{"formula": "chalcopyrite AlLiTe2", "xc": "GGA-PBEsol", "electron effective mass [m_e]": 0.38}
{"formula": "Ge3N8Sn3", "sg": "R-3m, No. 166", "xc": "revPBE", "electron effective mass [m_e]": 0.13}
{"formula": "barium calcium oxide (BaCaO2)", "sg": "P-6m2, No. 187", "xc": "r2SCAN+D3(BJ)", "electron effective mass [m_e]": 0.63}
{"formula": "3R-S2W", "case": "ε_biax = -3.6% in the (0001) plane, all other strains zero", "xc": "MS2", "electron effective mass [m_e]": 0.42}